Simulation summary

When H2O adsorbed on a full inhibitor layer of (dimethylamino)trimethylsilane (bound by SiMe3(NMe2) + H* → SiC3H9* + C2H7N; 2.7 per nm²) on amorphous Al<sub>2</sub>O<sub>3</sub> film surface with an areal OH density of 7.2/nm² (A = 1.11 nm², P = 10 Pa) is calculated with transition-state theory on rev-vdW-DF2//r2SCAN+rVV10 (remark: r2SCAN+rVV10 missed its lab check on layers' densities and losses; one patch of a glass that a learned potential made; the slab has a lower form), the lg θ<sub>eq</sub> for molecular adsorption at 250 °C, with no reactions considered is -5.8. We ran transition-state theory on optB88-vdW//r2SCAN+rVV10 on H2O adsorbed on a full inhibitor layer of butylphosphonic acid (bound by BuPO3H2 + OH* → PC4H10O3* + H2O; 3.4 per nm²) on amorphous SiO<sub>2</sub> film surface with an areal OH density of 4.1/nm² (A = 1.45 nm², P = 10 Pa) (remark: r2SCAN+rVV10 missed its lab check on layers' densities and losses; one patch of a glass that a learned potential made; the slab has a lower form) and found that its lg θ<sub>eq</sub> for molecular adsorption at 250 °C, with no reactions considered is -3.4. We ran transition-state theory on optB88-vdW//r2SCAN+rVV10 on HfCl4 adsorbed on a full inhibitor layer of butanethiol (bound by BuSH → C4H9S* + H*; 2.5 per nm²), less one molecule per cell, on bare TiC(100) slab (A = 1.21 nm², P = 10 Pa) (remark: not checked against measurements; with estimated vibrations) and found that its lg θ<sub>eq</sub> for molecular adsorption at 250 °C, with no reactions considered is 0.0. When CF3COOH adsorbed on Mo (110), bare (A = 1.12 nm², P = 10 Pa) is calculated with transition-state theory on optB88-vdW//r2SCAN+rVV10 (remark: not checked against measurements), the lg θ<sub>eq</sub> for molecular adsorption at 250 °C, with no reactions considered is 0.0. When (benzene)(1,3-cyclohexadiene)ruthenium adsorbed on a full inhibitor layer of acetylacetone (enol) (bound by Hacac → C5H7O2* + ½ H2; 2.5 per nm²) on Ru (0001), bare (A = 1.57 nm², P = 10 Pa) is calculated with transition-state theory on rev-vdW-DF2//r2SCAN+rVV10 (remark: not checked against measurements; with estimated vibrations), the lg θ<sub>eq</sub> for molecular adsorption at 250 °C, with no reactions considered is -7.5. We ran transition-state theory on optB88-vdW//r2SCAN+rVV10 on MoO2Cl2 adsorbed on a full inhibitor layer of (dimethylamino)trimethylsilane (bound by SiMe3(NMe2) + H* → SiC3H9* + C2H7N; 2.7 per nm²), less one molecule per cell, on a-WO<sub>3</sub> with 4.1 OH/nm² (W native oxide model) (A = 1.46 nm², P = 10 Pa) (remark: not checked against measurements; one patch of a glass that a learned potential made; with estimated vibrations) and found that its lg θ<sub>eq</sub> for molecular adsorption at 400 °C, with no reactions considered is -7.8. When tetrakis(dimethylamido)hafnium adsorbed on a full inhibitor layer of trichloro(propyl)silane (bound by Si(nPr)Cl3 + H* → SiC3H7Cl2* + HCl; 2.5 per nm²) on amorphous HfO<sub>2</sub> film surface with an areal OH density of 6.7/nm² (A = 1.19 nm², P = 10 Pa) is calculated with transition-state theory on optB88-vdW//r2SCAN+rVV10 (remark: not checked against measurements; one patch of a glass that a learned potential made; with estimated vibrations), the lg θ<sub>eq</sub> for molecular adsorption at 250 °C, with no reactions considered is -4.8. When tetrakis(dimethylamido)hafnium adsorbed on a full inhibitor layer of benzotriazole (bound by benzotriazole → C6H5N3*; 2.0 per nm²), less one molecule per cell, on W (110), bare (A = 1.48 nm², P = 10 Pa) is calculated with transition-state theory on r2SCAN+rVV10 (remark: not checked against measurements; with estimated vibrations), the lg θ<sub>eq</sub> for molecular adsorption at 250 °C, with no reactions considered is 0.0.